Computed values

undercoordinated Si site (three C neighbors, one dangling bond) to which H has been added near the boundary between SiO2 and 4H-SiC(11-20), 4H-SiC side, 0.8 Å from interface no. 2 by HISS (remark: one site in one model; shallow levels aren't counted; a lower structure may be missing) → q (stable for all EF in the 4H-SiC gap) 0.00 e